First-principles data

Calculations on the gas-phase dissociation Ti(tBu)Cl3⁺ → TiCl3⁺ + tBu with ωB97M-V//ωB97X-D3(BJ) (remark: not checked against measurements; the ion is at best metastable) yield a dissociation energy at 0 K of 2.47 eV.
With r2SCAN meta-GGA, we obtain for Al(i) in zinc blende Ge0.5Si0.5 [F-43m, cubic] (ordered model, q = +1) an on-site force constant of Al (in any direction) of 7.4 eV/Å².
Calculations on a C atom (bonded to 2 H, C and S) of intact adsorbed EtSH on InGaZnO4 (amorphous, 6.9 surface OH per nm²) (coverage = 0.86/nm2) with HSE06 ΔSCF on r²SCAN+rVV10 geometries (remark: not checked against measurements; one small patch, and a learned potential made the glass; the surface is metastable, as it has a lower form) yield a core-level C 1s binding-energy shift (relative to C bonded to 2 H, C and S in gaseous EtSH) of -0.67 eV.
Calculations on Fe substituting for Ta at the (112) coherent twin boundary in elemental tantalum [Im-3m, cubic] (with an in-plane translation away from the ideal structure) with RPBE on r²SCAN geometries (remark: not checked against measurements; this method finds another magnetic state) yield a segregation energy (on the site nearest the fault plane, negative if bound) of 0.156 eV and a segregation energy (on the lowest site near the fault, negative if bound) of 0.008 eV.
Calculations on a surface W atom (bonded to 10 W, and to C of the adsorbate; 0.1 Å above the adsorbate-free surface's top heavy atom; one of 4 alike) beside reacted tricarbonyl(1,3-cyclohexadiene)ruthenium (split into C8H8O2Ru (on W) and CO (on W)) on bare W(110) (coverage 0.88 per nm²) with r²SCAN+rVV10 (remark: other products may be lower) yield a shortest bond length W-W of 2.72 Å, a longest bond length W-W of 3.19 Å and a bond length W-C (to the adsorbate) of 2.15 Å.
With r²SCAN+rVV10//rev-vdW-DF2, we obtain for CHNH* → CNH* + H* on the Si-terminated TaSi2(10-12) surface (remark: the same calculation in rev-vdW-DF2 missed its lab check; the surface itself rearranges) an activation barrier from the adsorbed reactant of 1.25 eV.
Calculations on layered hexagonal (held flat) Al0.75Sc0.25N with O on 6.25% of the anion sites and compensating vacancies on 2.08% of the cation sites (stress-free, one quasi-random Al35Sc12N45O3 cell) with r²SCAN+rVV10 yield an effective coordination number of O of 3.4 and a mean bond length of O of 1.950 Å.
With PBEsol ΔSCF on r²SCAN geometries, we obtain for the Na(Zn)–H(i) complex in wurtzite zinc monoxide [P6_3mc, hexagonal] (charge 0, atom: Na with 4 O at 2.18 to 2.27 Å, part of the defect) (remark: such values missed their lab check, which had only other elements) a core-level Na 1s binding-energy shift (relative to Na on Zn's site at charge -1) of 1.08 eV.
With r2SCAN meta-GGA, we obtain for Na interstitial in a-In2O3 (net charge +1, mean of per-cell minimum-energy sites) (remark: a learned potential made the glass) a Bader charge of Na of 0.85 e and a net spin moment of 0 μB.
Calculations on a surface O atom (bonded to H and 2 Al; donating an H bond to O; 2.5 Å below the adsorbate-free surface's top heavy atom) beside intact adsorbed WOCl4 on Al2O3 (amorphous, 7.2 surface OH per nm²) (coverage = 0.90/nm2) with PBEsol ΔSCF on r²SCAN+rVV10 geometries (remark: its lab check passed, but had no case like this; one small patch, and a learned potential made the glass; the surface is metastable, as it has a lower form; a bond of the surface opens) yield a core-level O 1s binding energy (from the vacuum level of the adsorbate-free surface, calibrated to one measured line) of 537.68 eV and a core-level O 1s binding-energy shift (relative to the substrate's own line) of 1.64 eV.
With optB88-vdW//r²SCAN+rVV10, we obtain for the reaction RuO3(OH)* + H2 → RuHO2(OH)2* on TiN(111), with a full layer of O in the places of the next N, and H on one O in three, carrying the product of O-H* + RuO4 → O* and (RuO4·H)* (supercell area of 0.93 nm²) (remark: not checked against measurements; the reference surface relaxed to a lower form) a transition-state energy (relative to the separated reactants) of 0.21 eV and a reaction energy (from the separated reactants to the adsorbed products) of -1.10 eV.
With CCSD(T)-corrected RPA+rSE//r²SCAN+rVV10, we obtain for AlMe3 adsorbed on α-cristobalite SiO2(101) with 4.9 Si-H per nm² (coverage 0.61 per nm², intact) (remark: not checked against measurements; counts from the monomer, though the vapour can be largely dimers) an adsorption energy (negative if bound) of -0.50 eV.